Computed values

dimerized Ge(100)-(2×1) surface with one H per dimer atom, after 0.8 O/nm² are adsorbed, 1.28 nm² surface cell / r2SCAN+rVV10 (remark: this method missed its lab check on level shifts) / vacuum-referenced VBM of the slab's upper half -4.93 eV / vacuum-referenced CBM projected on the upper half of the slab -3.55 eV
initially bare α-MoO3(010), after replacing 5.4 O per nm² by S, 1.29 nm² surface cell / HSE06//r2SCAN+rVV10 (remark: the slab may be too thin) / vacuum-referenced VBM of the slab's upper half -7.86 eV / vacuum-referenced CBM projected on the upper half of the slab -5.15 eV
initially pristine α-Al2O3(1-102) after substitution of 2 Cl for each of 0.8 O atoms per nm², 1.22 nm² surface cell / r2SCAN+rVV10 / vacuum-referenced VBM of the slab's upper half -6.98 eV / vacuum-referenced CBM projected on the upper half of the slab -2.33 eV
diamond(100)-2×1 with two H per dimer (one per atom) and an adsorbed HF coverage of 1.0 nm⁻², 1.01 nm² surface cell / r2SCAN+rVV10 (remark: a rebuilt layer, which a real surface needn't reach; this method missed its lab check on level shifts) / vacuum-referenced VBM of the slab's upper half -4.65 eV / vacuum-referenced CBM projected on the upper half of the slab -0.45 eV
previously adsorbate-free (110) face of rutile-structure GeO2 in which 2 bromine atoms take the place of each of 1.9 oxygen atoms per nm², 1.07 nm² surface cell / r2SCAN+rVV10 (remark: sensitive to the slab's thickness) / vacuum-referenced VBM of the slab's upper half -7.33 eV / vacuum-referenced CBM projected on the upper half of the slab -5.13 eV
hydroxylated monoclinic ZrO2(001), with 7.5 bridging OH per nm², after replacing 1.9 OH per nm² by Br, 1.07 nm² cell / HSE06//r2SCAN+rVV10 / vacuum-referenced VBM of the slab's upper half -7.62 eV / vacuum-referenced CBM projected on the upper half of the slab -2.92 eV
GaN(10-10), with one OH on each top Ga and one H on each top N, after adsorbing 2.0 HF per nm², 0.99 nm² cell / HSE06//r2SCAN+rVV10 (remark: a rebuilt layer, which a real surface needn't reach) / vacuum-referenced VBM of the slab's upper half -6.72 eV / vacuum-referenced CBM projected on the upper half of the slab -2.95 eV
Si(111)-F surface with 6.9 nm⁻² of additional adsorbed F on top of one F per top Si atom, 1.15 nm² surface cell / HSE06//r2SCAN+rVV10 (remark: a rebuilt layer, which a real surface needn't reach; r2SCAN+rVV10 missed its lab check on level shifts) / vacuum-referenced VBM of the slab's upper half -7.32 eV / vacuum-referenced CBM projected on the upper half of the slab -5.39 eV
initially clean Cu2O(111) with 9.7 adsorbed HCl molecules per nm², 1.24 nm² surface cell / HSE06//r2SCAN+rVV10 (remark: a rebuilt layer, which a real surface needn't reach) / vacuum-referenced VBM of the slab's upper half -6.27 eV / vacuum-referenced CBM projected on the upper half of the slab -3.75 eV
rearranged form of fluorinated hexagonal La2O3(0001), with F, after adsorbing 5.0 HF per nm², 1.20 nm² surface cell / HSE06//r2SCAN+rVV10 (remark: a rebuilt layer, which a real surface needn't reach) / vacuum-referenced VBM of the slab's upper half -6.57 eV / vacuum-referenced CBM projected on the upper half of the slab -0.74 eV
β-Si3N4(0001) (6.0 NH2/nm², 6.0 NH/nm²) after uptake of 5.3 HF/nm², 1.50 nm² surface cell / r2SCAN+rVV10 / vacuum-referenced VBM of the slab's upper half -4.75 eV / vacuum-referenced CBM projected on the upper half of the slab -0.66 eV
AlN(0001) with every outermost Al singly capped (OH:H2O = 3:1), after adsorptive uptake of 2.0 HF nm⁻², 1.00 nm² surface cell / HSE06//r2SCAN+rVV10 (remark: a rebuilt layer, which a real surface needn't reach; the polar slab has an unscreened field; the starting surface has a lower form) / vacuum-referenced VBM of the slab's upper half -8.37 eV / vacuum-referenced CBM projected on the upper half of the slab -2.44 eV
a rearranged form of amorphous SiO2 with free OH, after adsorbing 1.4 HCl per nm², 1.45 nm² cell / HSE06//r2SCAN+rVV10 (remark: a rebuilt layer, which a real surface needn't reach; one patch of a glass that a learned potential made) / vacuum-referenced VBM of the slab's upper half -9.16 eV / vacuum-referenced CBM projected on the upper half of the slab -1.65 eV